DFT results

reaction Ir(C2H4)2(acac)* → Ir(C2H4)2* + acac* on Ir(111) precovered with 5.6 NH per nm², 1.61 nm² cell, acac: acetylacetonate; r2SCAN+rVV10//rev-vdW-DF2 (remark: the same calculation in rev-vdW-DF2 missed its lab check on clean surfaces' barriers; the layer has a lower arrangement that the search missed; the search may have missed a lower arrangement of the layer); activation energy from the adsorbed reactant 0.55 eV; energy of the activated complex relative to the reactant in the gas phase -1.49 eV; transition-state destabilization relative to the clean surface, both energies referenced to the gas (positive = less stable) 1.10 eV
amorphous HfO2 with 6.7 OH per nm², reaction O-H* + InMe3 → O-InMe2* + CH4 (first ligand exchange), 1.19 nm² cell; rev-vdW-DF2//r2SCAN+rVV10 (remark: r2SCAN+rVV10 missed its lab check on barriers; one patch of a glass that a learned potential made); forward barrier from the adsorbed state 0.37 eV; barrier height measured from the separated reactants -0.55 eV; reverse barrier from the adsorbed products 1.51 eV
SiO2/Si0.75Ge0.25(110) strained to Si, Si dangling bond (backed by three Si, a centre of the Pb family) near the interface, 0.7 Å into the Si0.75Ge0.25 from interface 2, total charge 0, reaction: Si-H + H2O → Si-OH + H2; RPBE (remark: one path at one site in one model; the bonds that change differ from those named; the products have a lower arrangement; not checked against measurements); energy of the final state with respect to the neutral passivated site alone and a free H2O molecule 1.47 eV
single V adatom on a WS2 monolayer; transition-state theory on r2SCAN+rVV10 (remark: this method missed its lab check on barriers); surface-diffusion hop rate per path, lowest-barrier direction, 25 °C 1400 s⁻¹; surface-diffusion hop rate per path, lowest-barrier direction, 100 °C 130000 s⁻¹; surface-diffusion hop rate per path, lowest-barrier direction, 250 °C 2.4e+07 s⁻¹; surface-diffusion hop rate per path, lowest-barrier direction, 400 °C 4.3e+08 s⁻¹
zinc-blende CdTe (F-43m), vacancy of Cd next to interstitial H, in its lowest form at each charge; HSE06 (remark: not checked against measurements); minimum principal component of the elastic dipole tensor, charge state -1, Fermi level at the valence band maximum (positive for expansion) -4.8 eV; middle principal elastic dipole moment at charge -1, Fermi level at VBM (sign convention: positive expands the crystal) -3.6 eV; largest principal elastic dipole component, q = -1, Fermi level referenced to and set at the VBM (positive sign for lattice dilation) -3.6 eV
amorphous In-Ga-Zn oxide (In:Ga:Zn = 3:2:1), O atom (bonded to 1 In and 2 Ga; 3.02 Å from the defect) at an O vacancy (charge 0; the missing O was bonded to 1 In and 2 Ga; nearest metals In at 1.7 Å, Ga at 1.8 Å, Ga at 2.6 Å, Ga at 3.1 Å and In at 3.8 Å); LAK on r2SCAN geometries (remark: such values missed their lab check; a learned potential made the glass); ¹⁷O quadrupolar coupling constant C_Q 5.42 MHz
beta-Ga2O3 (C2/m), Li on Ga's site next to Si on Ga's site, charge 0, spin 1/2, on the Ga site with 4 O at a mean 1.84 Å and the Ga site with 4 O at a mean 1.84 Å, about C1 symmetry, nucleus: Ga with 4 O at 1.83 to 1.86 Å, 3.3 Å from the atom with the most spin; HSE06 (remark: the isotropic part lacks core polarization); ⁶⁹Ga A-tensor eigenvalue of least magnitude -13.1 MHz; intermediate-magnitude principal value of the ⁶⁹Ga hyperfine tensor -14.4 MHz; largest-magnitude principal value of the ⁶⁹Ga hyperfine tensor -14.6 MHz
cubic MgO (Fm-3m), rhenium atom occupying a magnesium lattice site, in its lowest form at each charge; HSE06 (remark: not checked against measurements); (+2/+1) CTL above the VBM 3.63 eV; rate of change with pressure of ET − EV for the (+2/+1) level -15 meV/GPa; linear pressure coefficient of E_CBM − ε(+2/+1) 80 meV/GPa
m-ZrO2, calcium atom occupying a zirconium lattice site complexed with a fluorine atom occupying an oxygen lattice site, charge -1, on the O site with 3 Zr at 2.05 to 2.16 Å, atom: F with 2 Zr at 2.11 to 2.24 Å, 1 Ca at 2.24 Å and 2 O at 2.50 to 2.63 Å, part of the defect; HSE06 ΔSCF on r2SCAN geometries (remark: such values missed their lab check, which had only other elements); F 1s core-level binding energy shift relative to substitutional F on the O site in charge state +1 -0.75 eV
Ni at the Σ9 (114)[1-10] symmetric tilt grain boundary in fcc Cu, substituting for Cu 3.2 Å from the boundary plane, one solute atom per 1.08 nm²; r2SCAN (remark: this method missed its lab check); E_seg vs. substitutional solute in bulk Cu (E_seg < 0: segregation favored) 0.01 eV
the reaction Ti(CH3)2Cp2* → Ti(CH3)2(Cp)* + (Cp)* on Si-terminated C54-TiSi2(111) precovered with 2.8 (Cp) per nm², 1.82 nm² cell; r2SCAN+rVV10//rev-vdW-DF2 (remark: the same calculation in rev-vdW-DF2 missed its lab check on clean surfaces' barriers); activation energy from the adsorbed reactant 2.22 eV; energy of the activated complex relative to the reactant in the gas phase 1.37 eV; transition-state destabilization relative to the clean surface, both energies referenced to the gas (positive = less stable) 0.87 eV
a-InGaZnO4 (low density, 5.53 g/cc), Ga atom (neighbours O at 1.82, 1.83 and 1.87 Å; H at 1.64 Å; nearest metal Ga at 3.11 Å; 1.64 Å from the defect) at an O vacancy holding two H (charge 0; as two H on metals; the missing O was bonded to 3 In and 1 Ga; nearest metals Ga at 1.9 Å, In at 2.3 Å, In at 2.4 Å, In at 2.8 Å and Zn at 3.3 Å); r2SCAN (remark: such values missed their lab check; a learned potential made the glass; includes a lasting rearrangement of the glass); ⁷¹Ga QCC (C_Q) -13.1 MHz; electric field gradient asymmetry parameter 0.16
amorphous In-Zn mixed oxide with a molar In-to-Zn ratio of 1:1, O atom (bonded to 3 In; 2.80 Å from the defect) at interstitial H (charge -1; as H on metal; nearest metals Zn at 1.7 Å, In at 1.9 Å, Zn at 2.9 Å, Zn at 3.3 Å and Zn at 3.4 Å); LAK on r2SCAN geometries (remark: such values missed their lab check; a learned potential made the glass; usually not the lowest form at this charge; includes a lasting rearrangement of the glass); ¹⁷O quadrupolar coupling constant C_Q 5.00 MHz
amorphous In-Ga mixed oxide with a molar In-to-Ga ratio of 1:5, O atom (of a hydroxyl; neighbours Ga at 1.87 Å (which has 4 O), In at 2.19 Å (5 O); H at 0.999 Å; 1.0 Å from the defect) at interstitial H (charge +1; as a hydroxyl; nearest metals Ga at 2.4 Å, In at 2.6 Å, Ga at 2.7 Å, Ga at 2.9 Å and Ga at 3.0 Å); LAK on r2SCAN geometries (remark: such values missed their lab check; a learned potential made the glass); ¹⁷O quadrupolar coupling constant C_Q 6.24 MHz; electric field gradient asymmetry parameter 0.58
bare bixbyite Y2O3(111), recoil ejection of O from the surface, kick 25° from the outward normal at a random open azimuth to the O atom, which has 3 O-Y bonds to the surface and is outermost, 1.94 nm² cell at 0 K; r2SCAN (remark: not checked against measurements); ΔE for removal of neutral O to infinity (all atoms frozen) 9.56 eV
α-Al2O3, lanthanum atom occupying an aluminum lattice site complexed with a zirconium atom occupying an aluminum lattice site, in its lowest form at each charge; DD-r2SCAN (remark: the supercell may bias an open shell's anisotropy; not checked against measurements); slope of the defect formation energy versus biaxial strain in the (001) plane (tensile positive) for charge state 0 -1090 meV/%; dE_f/dε (uniaxial stress ∥ [100], tensile ε > 0, q = 0) -385 meV/%
the aqueous half-reaction [Cu(C8H4O4)(H2O)5] + e⁻ ⇌ [Cu(C8H4O4)(H2O)2]⁻ + 3 H2O, ligand, in any protonation state: phthalate; PBE0-D3(BJ)/SMD//B3LYP-D4 with no outer waters and a literature proton hydration energy (remark: the same calculation in ωB97M-V/SMD missed its lab check; the method's mean absolute error on like measurements is 0.38 V); E⁰ vs. standard hydrogen electrode 0.16 V
cubic Nb (Im-3m), Nb-site W impurity at the screw dislocation (b = 1/2⟨111⟩), Burgers vector 1/2⟨111⟩, line along ⟨111⟩, one defect per 8.5 Å of line; r2SCAN on PBEsol geometries (remark: this method missed its lab check in other metals; only the best place tried, as it's hardly bound or is repelled); binding energy to the dislocation (positive = attractive) -0.02 eV
the aqueous cleavage of the Ge-O bond of Ge(OH)3-OH by F⁻, 3 further explicit waters, etchant at 1 mol/L, associative path; r2SCAN-D4/SMD//B3LYP-D4 (remark: this method missed its lab check; the change with temperature is unreliable); log10 of the Eyring rate constant per bond (s⁻¹) at 80 °C and 1 M etchant 3.0
Pt(111)/Pca2_1-Hf0.5Zr0.5O2(111)/Pt(111) junction in short circuit, 6 cation planes thick, ordered alloy, fcc Pt strained to fit the film, abrupt single-domain model, polarization counted from cubic fluorite, with Nb in place of all the outermost cations and 1/2 O added for each outermost cation at its top interface, polarized toward the top interface, at the interface that the polarization points away from; r2SCAN+rVV10 (remark: not checked against measurements; an electrode reconstructed; the film became distorted at an interface); film–electrode spacing, measured from the outermost cations to the first electrode plane 3.01 Å; buckling of the first electrode layer 0.16 Å; electrode Bader charge (half nearest the interface) 0.35 e/nm²; average Bader charge of the film's outermost O atoms -1.21 e; furthest extent of the film's oxygen beyond its last cation layer towards the electrode 1.09 Å
InAlP2 (P-4m2), Ni on Al's site; r2SCAN; Bader charge of the Ni atom in charge state 0 0.47 e; Bader charge of the Ni atom in charge state -1 0.50 e; Bader charge of the Ni atom in charge state -2 0.29 e
polar orthorhombic (Pca21) HfO2 with Ca on 6.25% of the cation sites and W on 6.25% of the cation sites, stress-free, one quasi-random Hf28Ca2W2O64 cell, uniform polarization reversal with oxygen crossing the cation planes, through Pbcm; r2SCAN+rVV10; cell volume per cation at the saddle point 32.54 Å^3; theoretical bandgap (at the transition state) 2.8 eV
dissociation of adsorbed HCOOH into adsorbed HCOO and H on Rh(100); RPBE//rev-vdW-DF2 (remark: not checked against measurements); surface reaction energy ΔE, each adsorbate in its own cell -0.50 eV
interstitial H near SiO2 on Si-strained Si0.5Ge0.5(001), 1.1 Å into the amorphous SiO2 from interface 2, bonded to 1 O at charge +1, bonded to 1 Si at charge -1, Fermi level at the VBM of Si0.5Ge0.5, against H2 molecules; HSE06 (remark: one site in one model; not checked against measurements); E^f (q = +1) 0.96 eV; E^f (q = -1) 1.47 eV
an N vacancy near the interface of Al2O3 on Al0.25Ga0.75N(0001), 6.1 Å into the Al0.25Ga0.75N from interface 2, the N face, (000-1), of Al0.25Ga0.75N against Al2O3, total charge +1, reaction: the N vacancy + H2 → 2 H on its cations; r2SCAN (remark: one path at one site in one model; the H2 is bound to the site; the start was held apart, and is no minimum; a doubtful saddle; no saddle lies above both ends; not checked against measurements); Ea (forward) 0.00 eV
Si2H6 adsorbate on Si(111) with a complete Si–Cl termination layer, coverage 0.87 per nm², reacted: split into SiH3 (on Si) and SiH3Cl (with Cl from the surface, unbound), 1 Si-Si bond opened; RPBE-D3//r2SCAN+rVV10 (remark: not checked against measurements; other products may be lower); reaction energy for chemisorption from the gas, with reaction at the surface (negative = exothermic) -0.46 eV
a-InGaZnO (In:Ga:Zn = 5:1:6), O atom (bonded to 2 In and 2 Zn; 3.36 Å from the defect) at an O vacancy with one H 2.6 Å away (charge -1; as H on metal; the missing O was bonded to 2 In and 2 Zn; the metals nearest to the vacant site are In at 1.6 Å, In at 1.9 Å, Zn at 2.6 Å, Zn at 2.7 Å and Zn at 2.9 Å); r2SCAN (remark: not checked against measurements; a learned potential made the glass; it may ionize in a larger cell; metals trap two of the electrons, and in HSE06 such forms are almost never as stable as charge +1; without the cell's charged background, about 0.2 eV higher per unit of positive charge; with the core hole its sign may differ); initial-state O 1s binding energy relative to the average for oxygen in the defect-free film -0.27 eV; initial-state contribution to the O 1s binding energy shift, referenced to the same atom with no defect present -0.35 eV
gas-phase ligand-exchange reaction Pt(CH2CHCH2)2 + GeH4 → PtH(CH2CHCH2) + GeH3CH2CHCH2; transition-state theory with Eckart tunneling on ωB97M-V//ωB97X-D3(BJ) (remark: not checked against measurements); log10 of the fraction of collisions leading to reaction at 100 °C (high-pressure limit) -15.3; log10 of the fraction of collisions leading to reaction at 200 °C (high-pressure limit) -12.9; log10 of the fraction of collisions leading to reaction at 300 °C (high-pressure limit) -11.4; log10 of the fraction of collisions leading to reaction at 400 °C (high-pressure limit) -10.3
F transfer to the surface (WO2F2* → WO2F* + F*) on the Si-terminated (112) slab of tetragonal WSi2 with a preadsorbed O layer of 4.8 atoms nm⁻², 1.24 nm² cell; harmonic transition-state theory on optB88-vdW//rev-vdW-DF2 (remark: the same calculation in rev-vdW-DF2 missed its lab check on clean surfaces' barriers; the surface itself rearranges; the barrier may be too high, as the path starts above the reactants' lowest state; the saddle has no imaginary mode on a rigid slab); log10 k_fwd (s⁻¹) at 200 °C 8.3; log10 k_fwd (s⁻¹) at 300 °C 9.0; log10 k_fwd (s⁻¹) at 400 °C 9.6; log10 kb (s⁻¹ per site, unit coverages) at 300 °C 4.0
one Pt atom adsorbed on the Co(0001) slab with an applied equibiaxial tensile strain of 1.5%; r2SCAN+rVV10 (remark: this method missed its lab check on metal adatoms); Eb of the adatom relative to the free atom (negative = bound) -5.430 eV
V_O in a-In-Ga-Zn-O (In:Ga:Zn = 2:1:1), 171-atom sample no. 1; r2SCAN + transition-state theory (remark: a learned potential made the glass; not checked against measurements; corrected for the glass's own relaxation); log10 D0 (cm²/s), q = +2, 100–400 °C -1.1
the transition state of the gas-phase protolysis Ti(N(CH3)2)2Cl2 + N2H4 → Ti(N(CH3)2)2(NH2NH)Cl + HCl, singlet path, step 1 of 2; ωB97X-D3(BJ); H–Cl distance (bond formed in the reaction) 2.07 Å; Mayer bond order of the H–Cl bond formed in the reaction 0.21